DFT results

silicon(IV) selenide (SiSe2) in Pa-3, on the lattice of SiS2; DFT (PBEsol); average nearest-neighbor distance: 2.330 Å; avg. NN distance at the Se site (3 neighbors): 2.330 Å
Li4AgInSi2 in R-3m, on the lattice of Li4AgInGe2; DFT (PBEsol); average nearest-neighbor distance: 2.670 Å; avg. NN distance at the Si site (14 neighbors): 2.906 Å
BiInSb4Te9, nanosheet, -1.6% biaxial strain in its plane; DFT (PBEsol); average nearest-neighbor distance: 2.973 Å; height difference Δz between the highest and lowest atoms: 7.517 Å; minimum distance from Sb to its nearest neighbors: 2.905 Å; longest Sb bond length in the first coordination shell: 3.158 Å
layered perovskite Na2La2Ti3O10, +4.5% biaxial strain in the (001) plane, other dimensions held; DFT (PBEsol); average nearest-neighbor distance: 2.046 Å; minimum distance from O to its nearest neighbors: 1.752 Å; longest O bond length in the first coordination shell: 2.035 Å
Cd3ZnSe4 in P-43m, on the lattice of Cd3ZnS4; DFT (PBE); average nearest-neighbor distance: 2.454 Å; avg. NN distance at the Se site (4 neighbors): 2.519 Å
BiAlSb2Te6 in R3m, +2.4% biaxial strain in the (0001) plane, other dimensions held; r²SCAN+D3(BJ); average nearest-neighbor distance: 2.996 Å; minimum distance from Al to its nearest neighbors: 2.807 Å; longest Al bond length in the first coordination shell: 3.040 Å
NbOS, sheet, +1.2% biaxial strain in its plane; DFT (PBEsol); average nearest-neighbor distance: 2.216 Å; height difference Δz between the highest and lowest atoms: 2.683 Å; minimum distance from Nb to its nearest neighbors: 2.093 Å; longest Nb bond length in the first coordination shell: 2.093 Å
Pb2SSe in R-3m, +3% biaxial strain in the (11-20) plane, other dimensions held; DFT (PBE); average nearest-neighbor distance: 3.081 Å; minimum distance from Pb to its nearest neighbors: 3.059 Å; longest Pb bond length in the first coordination shell: 3.177 Å
Ta2Ru3Co3 in Pmmm, +2.25% shear strain between [010] and [100]; DFT (PBE); average nearest-neighbor distance: 2.632 Å; minimum distance from Co to its nearest neighbors: 2.626 Å; longest Co bond length in the first coordination shell: 2.713 Å
In3PSb2 in P3m1, on the lattice of In3AsSb2; DFT (PBEsol); average nearest-neighbor distance: 2.709 Å; avg. NN distance at the P site (4 neighbors): 2.668 Å
Fe2CoNiB4 in Pm, +3.6% shear strain between [001] and [010]; DFT (PBEsol); average nearest-neighbor distance: 1.934 Å; minimum distance from B to its nearest neighbors: 1.774 Å; longest B bond length in the first coordination shell: 1.843 Å
Ag2PbSnSe4 in I-4, +1.12% shear strain between [110] and [001]; DFT (PBE); average nearest-neighbor distance: 2.667 Å; minimum distance from Se to its nearest neighbors: 2.594 Å; longest Se bond length in the first coordination shell: 2.982 Å
Ga2AlPAs2 in Imm2, +2.4% uniaxial strain along [001], other dimensions held; DFT (PBE); average nearest-neighbor distance: 2.442 Å; minimum distance from P to its nearest neighbors: 2.414 Å; longest P bond length in the first coordination shell: 2.423 Å
Sn8C7Ge in P3m1, +1.6% biaxial strain in the (0001) plane, other dimensions held; rev-vdW-DF2; average nearest-neighbor distance: 2.239 Å; minimum distance from C to its nearest neighbors: 2.206 Å; longest C bond length in the first coordination shell: 2.247 Å
WMo3S8 in Pmm2, +2% biaxial strain in the (010) plane, other dimensions held; r²SCAN+D3(BJ); average nearest-neighbor distance: 2.415 Å; minimum distance from W to its nearest neighbors: 2.409 Å; longest W bond length in the first coordination shell: 2.418 Å
MgZn2O3 in Cm, +2.4% biaxial strain in the (100) plane, other dimensions held; DFT (PBEsol); average nearest-neighbor distance: 2.001 Å; minimum distance from Zn to its nearest neighbors: 1.995 Å; longest Zn bond length in the first coordination shell: 2.018 Å
NbSbBr in P3m1, +1% biaxial strain in the (0001) plane, other dimensions held; PBE+D3(BJ); average nearest-neighbor distance: 2.745 Å; minimum distance from Sb to its nearest neighbors: 2.966 Å; longest Sb bond length in the first coordination shell: 3.276 Å
AsI3 in P63, on the lattice of PI3; r²SCAN+D3(BJ); average nearest-neighbor distance: 2.591 Å; avg. NN distance at the As site (3 neighbors): 2.591 Å
β-diindium triselenide in R-3m, on the lattice of Sb2Se3; PBE+D3(BJ); average nearest-neighbor distance: 2.739 Å; avg. NN distance at the In site (6 neighbors): 2.828 Å
Ta3Te5Se in Cm, on the lattice of Ir3Te5Se; DFT (PBE); average nearest-neighbor distance: 2.669 Å; avg. NN distance at the Ta site (6 neighbors): 2.731 Å
Li4ZrS3O in Cmc21, +1.6% uniaxial strain along [100], other dimensions held; DFT (PBE); average nearest-neighbor distance: 2.175 Å; minimum distance from O to its nearest neighbors: 1.966 Å; longest O bond length in the first coordination shell: 2.147 Å
In2ScAlN4 in R3m, on the lattice of Y2ScAlN4; DFT (PBEsol); average nearest-neighbor distance: 2.264 Å; avg. NN distance at the In site (6 neighbors): 2.350 Å
Sr4Sb2O in I4/mmm, on the lattice of Ba4Sb2O; DFT (PBE); average nearest-neighbor distance: 3.047 Å; average distance from the Sr site to its first coordination shell: 2.785 Å
indium(II) telluride (InTe), nanosheet, -1% biaxial strain in its plane; DFT (PBE); average nearest-neighbor distance: 2.845 Å; height difference Δz between the highest and lowest atoms: 5.644 Å; minimum distance from Te to its nearest neighbors: 2.872 Å; longest Te bond length in the first coordination shell: 2.872 Å
Ga2AlN3 in P3m1, +2.4% uniaxial strain along [11-20], other dimensions held; DFT (LDA); average nearest-neighbor distance: 1.913 Å; minimum distance from Ga to its nearest neighbors: 1.929 Å; longest Ga bond length in the first coordination shell: 1.952 Å
NbSSe, nanosheet; DFT (PBEsol); average nearest-neighbor distance: 2.499 Å; height difference Δz between the highest and lowest atoms: 3.219 Å; unit-cell parameter a: 3.361 Å; avg. NN distance at the Nb site (6 neighbors): 2.523 Å
Ge2AsScO5 in P3m1, on the lattice of Ge2SbScO5; rev-vdW-DF2; average nearest-neighbor distance: 1.994 Å; avg. NN distance at the As site (3 neighbors): 2.066 Å
Sn2GeSi in P-4m2, +1% uniaxial strain along [110], other dimensions held; DFT (r2SCAN); average nearest-neighbor distance: 2.629 Å; minimum distance from Si to its nearest neighbors: 2.621 Å; longest Si bond length in the first coordination shell: 2.621 Å
ZrTa2C3 in P21/m, +1% uniaxial strain along [001], other dimensions held; DFT (r2SCAN); average nearest-neighbor distance: 2.251 Å; minimum distance from Ta to its nearest neighbors: 2.234 Å; longest Ta bond length in the first coordination shell: 2.270 Å
Ni3CoAl6 in P3m1, on the lattice of Ru3CoAl6; DFT (PBEsol); average nearest-neighbor distance: 2.475 Å; avg. NN distance at the Ni site (11 neighbors): 2.607 Å
Hf2SnSiO8 in I-4m2, -4.5% biaxial strain in the (110) plane, other dimensions held; DFT (r2SCAN); average nearest-neighbor distance: 1.784 Å; minimum distance from Sn to its nearest neighbors: 1.858 Å; longest Sn bond length in the first coordination shell: 1.858 Å
cubic hafnium dioxide in Fm-3m; DFT (r2SCAN) (remark: doubtful); average nearest-neighbor distance: 2.180 Å; unit-cell parameter a: 5.034 Å; avg. NN distance at the Hf site (8 neighbors): 2.180 Å [experiment: a = 5.125 Å (cubic)]